First-principles data

When InAl2N3 [P3m1] is calculated with MACE-MPA-0 (machine-learned potential), the atomic volume is 12.2 Å3/atom.
When Ta₄CN [No. 157] (under biaxial strain of +1% in the (0001) plane) is calculated with SevenNet-0 (machine-learned potential), the atomic volume is 14.0 Å3/atom.